First-principles data

LDA on r²SCAN+rVV10 geometries predicts that a slab model of the monoclinic HfO2 (001) surface (P21/c, free-standing, 6 cation layers) (2×1 cell, bare, doped with 1 Al for Hf and 1 interstitial H per 53 Å² cell, dopants in the outermost cation layer) (remark: not checked against measurements) has a solution energy (corundum and H2O consumed, monoclinic HfO2 formed) of -1.478 eV per Al and an E_vac offset change vs. undoped film (dopant-side face − far face) of -0.15 eV.

one-shot HSE06 on r²SCAN+rVV10 orbitals and geometries predicts that an isolated slab with 6 metal-atom layers built from bulk P42/nmc ZrO2 in the (101) orientation (indexed on a 3.6 × 3.6 × 5.2 Å cell, bare, doped with 1 Al for Zr and 1 interstitial H per 45 Å² cell, dopants in the second cation layer) (remark: not checked against measurements) has a solution energy (corundum and H2O consumed, monoclinic ZrO2 formed) of 0.817 eV per Al.